Calculated properties

| Crystal | System | Method | Remark | Isotropic ⁷⁵As hyperfine coupling a [MHz] | Axial ⁷⁵As hyperfine coupling b (A∥ = a + 2b) [MHz] |
|---|---|---|---|---|---|
| zinc-blende gallium monoarsenide | arsenic vacancy, charge +2, spin 1/2, about C3v symmetry, nucleus: As with 4 Ga at 2.45 to 2.46 Å, 6.03 Å from the atom with the most spin, mean of 6 alike | PBEsol on HSE06 geometries | this charge is never the stable one; the isotropic part lacks core polarization; in a test radical the isotropic part was over 25% off the all-electron value | 18.3 | 1.32 |